First-principles data

With DFT (r2SCAN), we obtain for a (311) slab of half-Heusler TaCoSn (Sn termination above Ta and, on the other side, Co termination above Ta) a surface energy averaged over both terminations of 2.78 J/m^2 and an average tensile surface stress (τ11 + τ22)/2 of 1.6 N/m.